[rev-vdW-DF2] CuGeNO (Pmc21), (010) facet, film 20.2 angstroms in thickness: CBM depth below vacuum = 5.0 eV
[r2SCAN+D3(BJ)] S5SeSn2Zr (Cm), two-dimensional (2D) nanosheet, 1 layer thick: CBM depth below vacuum = 5.6 eV
[DFT-PBEsol] Mg3S5SeZn3 (Cm), (010) facet, film 5.9 angstroms in thickness: CBM depth below vacuum = 3.3 eV
[r2SCAN+rVV10] AuNbS3 (P21/m), two-dimensional (2D) nanosheet, 1 layer thick: CBM depth below vacuum = 5.4 eV
[DFT-PBEsol] H4PtSr (Immm), (001) facet, film 3.5 angstroms in thickness: CBM depth below vacuum = 4.2 eV
[DFT-PBEsol] LaCuO3 (Ama2), (010) surface, 19.0 Å film: CBM depth below vacuum = 4.2 eV
[HSE12s] Si2Se, neutral Si-on-Se antisite in a sheet, 24-atom cell: CBM depth below vacuum = 4.6 eV
[DFT-PBEsol] BiCa2F (P21/c), (001) facet, film 3.4 angstroms in thickness: CBM depth below vacuum = 2.7 eV
[r2SCAN+SOC] Sr3Bi2 (P-3m1), (11-20) surface, 11.2 Å film: CBM depth below vacuum = 2.9 eV
[WC] BiBr6CsGe (P312), (11-20) facet, film 7.3 angstroms in thickness: CBM depth below vacuum = 3.8 eV
[AM05] PbSn4S5 (I4), (100) surface, 13.7 Å film: CBM depth below vacuum = 3.4 eV
[optPBE-vdW] CoLaO6Po (P312), (11-20) facet, film 5.2 angstroms in thickness: CBM depth below vacuum = 5.8 eV
[DFT-HSE06] Lu2MoO6 (I-42m), (101) surface, 7.7 Å film: CBM depth below vacuum = 2.6 eV
[DFT-r2SCAN] AlGaIn2Te4 (I-42m), (100) facet, film 16.6 angstroms in thickness (remark: doubtful: the cells may differ in a second way, such as a distortion that only some of them made, so their differences needn't come from the stated change): CBM depth below vacuum = 4.7 eV
[DFT-PBEsol] PbSSeSn (P21/m), (010) facet, film 8.4 angstroms in thickness: CBM depth below vacuum = 3.6 eV
[DFT-HSE06] Cd2F5K (Immm), (100) facet, film 5.2 angstroms in thickness: CBM depth below vacuum = 3.3 eV